Formula & Symmetry & System & Functional & Energy of substitution [eV] \\
\hline
CuPt & Pmc2₁, #26 & Al-on-Pt substitution (next to 9 Cu and 3 Pt), 1-in-12 replacement & PBEsol & -1.3 \\
Cu₃TeS₃F & R3m, #160 & Al-on-Te substitution, 1-in-4 replacement & HSE06 & -3.3 \\